Relaxed structures from a DFT study of interstitial Be at the Frank partial of interstitial type in Si (Fd-3m)

They can include metastable forms and reference structures, such as a clean host or a free molecule. Learned potentials proposed many of the starting structures, and made any amorphous part.

The defect in the dipole's cell (BeSi624), relaxed in r2SCAN:
625
Lattice="20.0514 -20.3168 -0.0005 20.2121 20.3168 -0.0013 0 0 15.3992" pbc="T T T"
Si 25.358 -12.399 0.02
Si 18.645 -9.761 0.018
Si 14.153 -9.099 0.002
Si 20.891 -9.024 0.039
Si 14.155 -6.724 0.042
Si 25.594 6.764 0.036
Si 18.809 9.019 0.038
Si 25.607 9.162 -0.001
Si 21.06 9.764 0.015
Si 14.337 12.403 0.021
Si 25.373 -10.057 0.058
Si 27.658 -9.53 0.103
Si 27.652 -7.149 0.119
Si 20.906 -6.679 0.078
Si 29.917 -6.568 0.132
Si 23.18 -6.008 0.1
Si 16.384 -5.874 0.067
Si 23.205 -3.645 0.138
Si 16.389 -3.501 0.118
Si 11.8 -2.801 0.119
Si 18.663 -2.732 0.128
Si 27.978 2.622 0.066
Si 21.05 2.743 0.127
Si 23.334 3.509 0.115
Si 16.458 3.606 0.139
Si 23.357 5.892 0.063
Si 16.505 5.982 0.099
Si 9.78 6.559 0.132
Si 18.787 6.667 0.077
Si 12.045 7.141 0.119
Si 12.042 9.522 0.103
Si 14.326 10.058 0.059
Si 29.926 -4.173 0.179
Si 25.48 -2.966 0.166
Si 18.71 -0.363 0.192
Si 20.982 0.372 0.191
Si 14.17 2.898 0.167
Si 9.757 4.163 0.176
Si 25.425 -0.582 0.282
Si 14.175 0.479 0.28
Si 11.914 -0.288 0.425
Si 27.645 0.159 0.436
Si 8.294 -1.335 1.471
Si 31.413 1.369 1.518
Si 6.006 -1.136 1.597
Si 33.696 1.173 1.606
Si 35.832 -1.938 1.746
Si 33.724 -1.092 1.683
Si 5.946 1.125 1.655
Si 3.835 1.953 1.74
Si 37.801 1.986 1.734
Si 31.115 3.732 1.749
Si 22.079 18.346 1.731
Si 19.735 -19.147 1.75
Si 17.555 -15.989 1.84
Si 6.388 -4.767 1.839
Si 8.504 -3.629 1.839
Si 33.273 4.812 1.812
Si 22.13 16.003 1.833
Si 19.931 19.158 1.75
Si 24.113 -16.065 1.87
Si 19.752 -15.203 1.857
Si 26.443 -13.256 1.945
Si 13.094 -13.172 1.866
Si 19.754 -12.873 1.898
Si 15.277 -12.214 1.89
Si 21.989 -12.15 1.92
Si 15.278 -9.855 1.924
Si 10.822 -9.535 1.887
Si 17.506 -9.012 1.948
Si 10.868 -7.167 1.887
Si 33.325 -4.731 1.901
Si 35.619 -4.241 1.87
Si 6.359 4.736 1.899
Si 26.795 5.994 1.92
Si 28.868 7.249 1.863
Si 22.212 9.021 1.941
Si 28.913 9.617 1.884
Si 24.443 9.875 1.916
Si 17.709 12.155 1.918
Si 24.443 12.236 1.882
Si 19.945 12.88 1.895
Si 26.622 13.224 1.862
Si 13.251 13.258 1.948
Si 19.935 15.212 1.853
Si 28.742 -10.447 2.031
Si 22.008 -9.816 1.961
Si 24.284 -9.195 1.987
Si 31.001 -7.5 2.042
Si 24.3 -6.835 2.022
Si 17.518 -6.651 1.989
Si 26.581 -6.224 2.05
Si 12.985 -6.007 1.97
Si 19.778 -5.887 2.008
Si 12.971 -3.577 2.035
Si 24.51 2.706 2.025
Si 19.895 3.526 2.045
Si 26.799 3.532 1.966
Si 19.932 5.89 2.004
Si 13.114 6.208 2.047
Si 22.2 6.657 1.98
Si 15.395 6.828 2.021
Si 8.696 7.492 2.042
Si 15.416 9.192 1.985
Si 17.693 9.819 1.959
Si 10.958 10.438 2.032
Si 26.606 -3.823 2.085
Si 19.805 -3.524 2.05
Si 28.887 -3.187 2.146
Si 22.089 -2.804 2.068
Si 15.23 -2.725 2.05
Si 22.107 -0.428 2.126
Si 17.571 0.425 2.124
Si 17.604 2.801 2.067
Si 10.793 3.158 2.136
Si 13.073 3.802 2.083
Si 15.305 -0.333 2.178
Si 24.368 0.315 2.176
Si 28.766 -0.765 2.418
Si 10.874 0.721 2.426
Si 8.821 -0.066 3.334
Si 30.797 0.077 3.339
Si 5.028 -1.928 3.545
Si 32.5 -1.57 3.586
Si 2.871 -1.162 3.648
Si 7.146 1.596 3.575
Si 34.647 1.962 3.564
Si 20.748 -18.345 3.681
Si 36.834 -1.137 3.669
Si 2.834 1.151 3.664
Si 36.798 1.178 3.651
Si 34.475 4.253 3.74
Si 18.92 18.354 3.681
Si 20.825 -16.003 3.777
Si 23.043 -15.267 3.799
Si 16.444 -15.218 3.76
Si 23.078 -12.954 3.842
Si 16.434 -12.896 3.811
Si 18.647 -12.097 3.828
Si 11.96 -10.214 3.81
Si 9.713 -6.527 3.801
Si 5.182 -4.217 3.754
Si 9.728 -4.139 3.789
Si 32.236 -3.867 3.817
Si 7.443 3.88 3.821
Si 29.944 4.162 3.769
Si 30 6.564 3.778
Si 25.613 6.75 3.849
Si 32.125 7.738 3.791
Si 25.609 9.154 3.834
Si 27.756 10.255 3.808
Si 21.059 12.105 3.823
Si 27.794 12.619 3.793
Si 23.273 12.912 3.803
Si 16.617 12.959 3.841
Si 23.228 15.235 3.763
Si 16.641 15.274 3.797
Si 18.858 16.01 3.774
Si 25.358 -12.4 3.871
Si 25.373 -10.058 3.909
Si 18.65 -9.756 3.869
Si 14.119 -9.151 3.852
Si 20.898 -9.014 3.89
Si 14.135 -6.76 3.891
Si 20.919 -6.663 3.929
Si 16.369 -5.893 3.917
Si 23.346 3.51 3.943
Si 23.364 5.893 3.899
Si 16.505 5.982 3.949
Si 18.787 6.667 3.925
Si 18.809 9.019 3.887
Si 21.061 9.763 3.863
Si 14.327 10.056 3.909
Si 14.338 12.4 3.873
Si 27.658 -9.531 3.954
Si 27.652 -7.151 3.971
Si 29.918 -6.574 3.986
Si 23.198 -5.981 3.95
Si 29.929 -4.181 4.032
Si 23.235 -3.607 3.99
Si 16.38 -3.514 3.968
Si 25.521 -2.905 4.019
Si 11.8 -2.802 3.97
Si 18.657 -2.739 3.979
Si 18.706 -0.367 4.043
Si 20.979 0.372 4.041
Si 21.056 2.744 3.968
Si 27.891 2.795 3.953
Si 14.17 2.898 4.017
Si 16.458 3.606 3.989
Si 9.757 4.163 4.027
Si 9.781 6.558 3.982
Si 12.046 7.14 3.97
Si 12.043 9.522 3.953
Si 25.504 -0.486 4.129
Si 14.174 0.478 4.13
Si 11.913 -0.289 4.276
Si 27.764 0.279 4.274
Si 8.293 -1.336 5.322
Si 31.365 1.358 5.324
Si 6.005 -1.135 5.447
Si 33.715 -1.106 5.512
Si 5.943 1.126 5.505
Si 33.653 1.156 5.453
Si 19.735 -19.148 5.604
Si 35.825 -1.942 5.589
Si 3.831 1.952 5.591
Si 37.801 1.984 5.588
Si 22.078 18.344 5.583
Si 19.93 19.157 5.603
Si 24.113 -16.065 5.721
Si 17.542 -15.99 5.682
Si 19.742 -15.203 5.702
Si 13.078 -13.192 5.715
Si 19.754 -12.872 5.748
Si 15.263 -12.221 5.736
Si 10.813 -9.565 5.736
Si 10.859 -7.186 5.734
Si 6.386 -4.768 5.689
Si 33.324 -4.726 5.746
Si 35.62 -4.244 5.719
Si 8.502 -3.63 5.689
Si 31.178 3.658 5.677
Si 6.359 4.736 5.749
Si 33.292 4.797 5.687
Si 28.85 7.206 5.722
Si 28.898 9.59 5.731
Si 24.443 12.231 5.729
Si 19.946 12.878 5.746
Si 26.621 13.222 5.713
Si 19.936 15.211 5.703
Si 22.131 16.001 5.683
Si 26.444 -13.257 5.795
Si 21.989 -12.148 5.77
Si 15.273 -9.864 5.774
Si 22.01 -9.813 5.811
Si 24.286 -9.19 5.836
Si 17.502 -9.015 5.796
Si 17.518 -6.653 5.838
Si 12.979 -6.022 5.82
Si 26.734 6.032 5.806
Si 22.205 6.656 5.824
Si 22.214 9.02 5.789
Si 15.417 9.192 5.836
Si 17.694 9.817 5.81
Si 24.446 9.869 5.76
Si 17.71 12.154 5.769
Si 13.25 13.262 5.795
Si 28.743 -10.447 5.882
Si 31.002 -7.502 5.894
Si 24.305 -6.827 5.872
Si 26.586 -6.213 5.898
Si 19.78 -5.883 5.857
Si 26.617 -3.807 5.933
Si 12.967 -3.587 5.885
Si 19.809 -3.52 5.899
Si 22.096 -2.794 5.917
Si 15.227 -2.731 5.9
Si 24.474 2.736 5.893
Si 17.606 2.8 5.914
Si 19.899 3.526 5.891
Si 26.733 3.594 5.87
Si 13.074 3.802 5.933
Si 19.936 5.89 5.851
Si 13.115 6.208 5.897
Si 15.397 6.828 5.872
Si 8.697 7.491 5.892
Si 10.959 10.437 5.883
Si 28.895 -3.164 5.988
Si 22.119 -0.417 5.973
Si 15.303 -0.336 6.027
Si 24.384 0.341 6.025
Si 17.569 0.424 5.974
Si 10.794 3.158 5.986
Si 28.805 -0.727 6.274
Si 10.875 0.721 6.275
Si 8.821 -0.065 7.182
Si 30.844 0.082 7.188
Si 5.027 -1.927 7.394
Si 32.52 -1.578 7.437
Si 7.146 1.596 7.423
Si 34.63 1.948 7.403
Si 20.742 -18.345 7.536
Si 2.87 -1.161 7.498
Si 36.822 -1.14 7.517
Si 2.83 1.152 7.517
Si 36.786 1.174 7.499
Si 18.91 18.354 7.531
Si 20.817 -16.002 7.624
Si 23.038 -15.267 7.646
Si 16.454 -15.222 7.617
Si 5.18 -4.215 7.603
Si 9.726 -4.145 7.637
Si 29.956 4.171 7.635
Si 34.495 4.24 7.604
Si 29.992 6.563 7.646
Si 32.122 7.733 7.642
Si 27.792 12.609 7.642
Si 23.228 15.232 7.613
Si 16.64 15.274 7.647
Si 18.857 16.01 7.624
Si 23.079 -12.954 7.691
Si 16.427 -12.9 7.657
Si 25.359 -12.398 7.72
Si 18.642 -12.098 7.675
Si 11.957 -10.22 7.665
Si 18.648 -9.757 7.717
Si 14.117 -9.155 7.702
Si 20.898 -9.013 7.738
Si 14.134 -6.763 7.741
Si 9.71 -6.536 7.65
Si 32.241 -3.868 7.67
Si 7.444 3.88 7.67
Si 25.581 6.774 7.734
Si 18.811 9.018 7.737
Si 25.595 9.169 7.698
Si 21.064 9.76 7.714
Si 27.754 10.241 7.662
Si 21.06 12.103 7.674
Si 14.337 12.404 7.722
Si 23.275 12.907 7.653
Si 16.617 12.959 7.691
Si 25.374 -10.056 7.758
Si 27.659 -9.528 7.802
Si 27.654 -7.147 7.819
Si 20.921 -6.662 7.778
Si 29.917 -6.564 7.832
Si 23.199 -5.978 7.799
Si 16.369 -5.895 7.766
Si 23.239 -3.602 7.839
Si 16.381 -3.515 7.817
Si 11.798 -2.807 7.819
Si 18.658 -2.738 7.828
Si 21.044 2.747 7.826
Si 27.894 2.816 7.81
Si 23.324 3.522 7.814
Si 16.461 3.605 7.838
Si 23.345 5.903 7.763
Si 16.508 5.981 7.799
Si 9.781 6.558 7.831
Si 18.792 6.666 7.776
Si 12.047 7.14 7.819
Si 12.044 9.52 7.803
Si 14.327 10.059 7.759
Si 29.931 -4.168 7.877
Si 25.525 -2.896 7.866
Si 18.709 -0.366 7.891
Si 20.984 0.374 7.89
Si 14.172 2.897 7.867
Si 9.758 4.163 7.876
Si 25.51 -0.475 7.977
Si 14.173 0.477 7.979
Si 11.912 -0.291 8.125
Si 27.766 0.298 8.119
Si 8.294 -1.335 9.169
Si 31.365 1.363 9.18
Si 6.006 -1.136 9.296
Si 33.652 1.16 9.31
Si 35.821 -1.94 9.445
Si 33.711 -1.101 9.372
Si 5.947 1.125 9.354
Si 3.836 1.953 9.439
Si 37.783 1.982 9.441
Si 22.076 18.344 9.432
Si 19.722 -19.148 9.456
Si 17.544 -15.992 9.539
Si 6.386 -4.766 9.536
Si 8.502 -3.629 9.537
Si 31.179 3.66 9.546
Si 33.293 4.799 9.539
Si 22.13 16.001 9.533
Si 19.927 19.157 9.451
Si 24.112 -16.065 9.568
Si 19.743 -15.204 9.556
Si 26.444 -13.257 9.644
Si 13.078 -13.191 9.565
Si 19.754 -12.873 9.594
Si 15.264 -12.221 9.586
Si 21.989 -12.148 9.617
Si 15.273 -9.863 9.624
Si 10.814 -9.563 9.591
Si 17.502 -9.014 9.645
Si 10.86 -7.185 9.586
Si 33.324 -4.724 9.601
Si 35.619 -4.242 9.569
Si 6.358 4.736 9.597
Si 28.851 7.207 9.588
Si 22.212 9.021 9.646
Si 28.899 9.591 9.591
Si 24.443 9.873 9.627
Si 17.709 12.155 9.62
Si 24.442 12.234 9.586
Si 19.946 12.879 9.596
Si 26.62 13.224 9.561
Si 13.25 13.264 9.648
Si 19.935 15.211 9.553
Si 28.743 -10.447 9.73
Si 22.011 -9.813 9.659
Si 24.286 -9.19 9.684
Si 31.001 -7.5 9.74
Si 24.305 -6.827 9.72
Si 17.518 -6.653 9.687
Si 26.585 -6.212 9.746
Si 12.979 -6.021 9.669
Si 19.78 -5.883 9.706
Si 12.967 -3.586 9.734
Si 19.81 -3.52 9.748
Si 15.227 -2.731 9.748
Si 24.474 2.736 9.748
Si 26.734 3.597 9.728
Si 19.934 5.89 9.708
Si 26.734 6.036 9.669
Si 13.116 6.207 9.747
Si 22.202 6.658 9.691
Si 15.397 6.828 9.72
Si 8.697 7.492 9.741
Si 15.417 9.192 9.685
Si 17.694 9.818 9.66
Si 10.958 10.438 9.73
Si 26.616 -3.806 9.781
Si 28.893 -3.163 9.835
Si 22.097 -2.794 9.766
Si 22.12 -0.418 9.822
Si 17.569 0.424 9.823
Si 17.604 2.8 9.768
Si 10.794 3.158 9.835
Si 19.896 3.526 9.75
Si 13.075 3.801 9.782
Si 15.303 -0.336 9.876
Si 24.386 0.341 9.876
Si 28.789 -0.724 10.118
Si 10.875 0.722 10.124
Si 8.822 -0.066 11.032
Si 30.814 0.094 11.04
Si 5.029 -1.928 11.243
Si 32.501 -1.563 11.294
Si 2.872 -1.162 11.346
Si 7.148 1.596 11.274
Si 34.609 1.956 11.267
Si 20.748 -18.345 11.379
Si 36.826 -1.136 11.366
Si 2.835 1.151 11.362
Si 36.77 1.178 11.358
Si 18.914 18.356 11.382
Si 20.825 -16.003 11.473
Si 23.043 -15.267 11.496
Si 16.45 -15.219 11.471
Si 23.078 -12.954 11.539
Si 16.436 -12.895 11.503
Si 18.649 -12.096 11.522
Si 11.96 -10.213 11.519
Si 9.713 -6.525 11.499
Si 5.183 -4.217 11.453
Si 9.728 -4.138 11.485
Si 32.235 -3.86 11.523
Si 7.444 3.88 11.519
Si 29.944 4.162 11.501
Si 34.483 4.25 11.463
Si 30.001 6.566 11.513
Si 32.126 7.74 11.493
Si 27.753 10.261 11.511
Si 21.059 12.106 11.525
Si 27.794 12.624 11.49
Si 23.272 12.912 11.506
Si 16.616 12.962 11.542
Si 23.228 15.235 11.464
Si 16.638 15.278 11.499
Si 18.856 16.012 11.474
Si 25.358 -12.399 11.569
Si 25.373 -10.058 11.606
Si 18.651 -9.756 11.565
Si 14.12 -9.15 11.551
Si 20.899 -9.013 11.586
Si 14.136 -6.759 11.591
Si 20.92 -6.663 11.627
Si 23.198 -5.981 11.648
Si 16.369 -5.893 11.615
Si 23.359 5.896 11.622
Si 16.505 5.982 11.649
Si 18.787 6.667 11.628
Si 25.603 6.762 11.612
Si 18.809 9.019 11.589
Si 25.606 9.163 11.556
Si 21.06 9.763 11.567
Si 14.327 10.057 11.608
Si 14.337 12.402 11.571
Si 27.658 -9.53 11.651
Si 27.652 -7.15 11.666
Si 29.916 -6.569 11.678
Si 29.927 -4.175 11.722
Si 23.235 -3.607 11.688
Si 16.38 -3.513 11.666
Si 25.521 -2.904 11.715
Si 11.8 -2.801 11.668
Si 18.657 -2.739 11.676
Si 18.707 -0.367 11.739
Si 20.981 0.371 11.74
Si 21.05 2.744 11.68
Si 27.883 2.802 11.67
Si 14.17 2.898 11.717
Si 23.336 3.514 11.677
Si 16.458 3.606 11.689
Si 9.758 4.163 11.725
Si 9.781 6.559 11.681
Si 12.046 7.141 11.668
Si 12.043 9.522 11.652
Si 25.5 -0.485 11.832
Si 14.175 0.478 11.829
Si 11.914 -0.289 11.974
Si 27.754 0.286 11.975
Si 8.294 -1.335 13.02
Si 6.006 -1.136 13.145
Si 31.308 1.399 13.051
Si 33.707 -1.077 13.216
Si 5.946 1.125 13.203
Si 33.612 1.189 13.179
Si 19.737 -19.147 13.3
Si 35.818 -1.928 13.292
Si 3.835 1.953 13.288
Si 37.802 1.984 13.281
Si 22.079 18.345 13.282
Si 19.931 19.158 13.301
Si 24.113 -16.065 13.418
Si 17.553 -15.99 13.385
Si 19.75 -15.203 13.403
Si 13.105 -13.157 13.411
Si 19.753 -12.873 13.445
Si 15.285 -12.206 13.431
Si 10.818 -9.536 13.439
Si 10.866 -7.167 13.433
Si 6.388 -4.766 13.388
Si 33.322 -4.726 13.446
Si 35.614 -4.233 13.419
Si 8.505 -3.629 13.388
Si 6.359 4.736 13.447
Si 33.309 4.831 13.416
Si 28.855 7.254 13.437
Si 28.906 9.62 13.432
Si 24.443 12.237 13.434
Si 19.945 12.88 13.446
Si 26.622 13.225 13.413
Si 19.935 15.213 13.402
Si 22.13 16.003 13.383
Si 26.443 -13.256 13.493
Si 21.989 -12.15 13.467
Si 15.283 -9.849 13.472
Si 22.008 -9.816 13.509
Si 24.284 -9.195 13.533
Si 17.509 -9.009 13.493
Si 17.52 -6.649 13.536
Si 12.984 -6.007 13.519
Si 31.161 3.769 13.454
Si 26.774 6.003 13.544
Si 22.2 6.657 13.538
Si 22.213 9.021 13.495
Si 15.416 9.192 13.535
Si 17.692 9.819 13.51
Si 24.443 9.876 13.474
Si 17.709 12.155 13.469
Si 13.249 13.262 13.495
Si 28.742 -10.446 13.58
Si 31 -7.499 13.59
Si 24.3 -6.834 13.57
Si 26.582 -6.223 13.594
Si 19.779 -5.885 13.555
Si 26.607 -3.822 13.629
Si 12.971 -3.578 13.583
Si 19.805 -3.523 13.597
Si 22.089 -2.805 13.615
Si 15.23 -2.725 13.599
Si 24.495 2.712 13.608
Si 17.604 2.801 13.616
Si 19.895 3.526 13.599
Si 26.763 3.563 13.609
Si 13.073 3.802 13.632
Si 19.933 5.89 13.556
Si 13.114 6.208 13.597
Si 15.395 6.828 13.571
Si 8.696 7.492 13.59
Si 10.958 10.439 13.58
Si 28.89 -3.183 13.681
Si 22.109 -0.429 13.671
Si 15.305 -0.333 13.726
Si 24.369 0.315 13.731
Si 17.572 0.425 13.673
Si 10.793 3.158 13.685
Si 28.751 -0.762 13.982
Si 10.875 0.721 13.975
Si 8.822 -0.066 14.883
Si 30.816 0.017 14.882
Si 5.03 -1.927 15.093
Si 32.549 -1.588 15.149
Si 7.147 1.596 15.123
Si 34.648 1.968 15.097
Be 30.271 2.322 15.122
Si 20.75 -18.344 15.23
Si 2.873 -1.161 15.196
Si 36.827 -1.137 15.216
Si 2.836 1.152 15.213
Si 36.797 1.177 15.195
Si 18.915 18.355 15.23
Si 20.824 -16.002 15.324
Si 23.043 -15.266 15.346
Si 16.472 -15.214 15.319
Si 9.714 -6.526 15.35
Si 5.183 -4.216 15.303
Si 9.731 -4.139 15.337
Si 34.514 4.255 15.313
Si 29.756 4.501 15.341
Si 30.126 6.793 15.332
Si 32.222 7.872 15.339
Si 27.797 12.62 15.342
Si 23.229 15.236 15.313
Si 16.638 15.279 15.345
Si 18.856 16.012 15.323
Si 23.078 -12.953 15.39
Si 16.434 -12.894 15.357
Si 18.646 -12.099 15.375
Si 12.006 -10.121 15.363
Si 32.238 -3.877 15.373
Si 7.444 3.88 15.369
Si 27.755 10.257 15.361
Si 21.059 12.106 15.374
Si 23.273 12.913 15.354
Si 16.615 12.963 15.39
